Computed values

[DFT-r2SCAN] Nb₂Tc [#139], (105) slab: work function = 4.12 eV